Simulation summary

Within r2SCAN, cleavage along the (11-20) plane of Ru [P63/mmc] (cleaved between atomic layers spaced 1.35 Å apart) is found to have a broken-bond density of 60.1 per nm² and a longitudinal elastic constant normal to the plane of 603 GPa.
Within r2SCAN, cleavage along the (011) plane of TiSi2 [Fddd] (C54 phase, b < a < c, cleaved at the 2.08 Å interlayer spacing, both surfaces terminated by Ti and Si) is found to have a broken-bond density of 44.8 per nm² and a longitudinal elastic constant normal to the plane of 337 GPa.
Cleavage along the (110) plane of Al2Au [Fm-3m] (CaF2-type, interlayer spacing of 2.12 Å at the cleavage plane, mixed Au–Al termination on both faces) was studied in r2SCAN, where its broken-bond density equals 31.4 per nm² and its longitudinal elastic constant normal to the plane equals 183 GPa.
Cleavage on the (10-10) plane of SiC [P63mc] (4H polytype, cut between atomic planes 0.89 Å apart, with Si and C outermost on both sides) was studied in r2SCAN, where its broken-bond density equals 12.9 per nm² and its longitudinal elastic constant normal to the plane equals 528 GPa.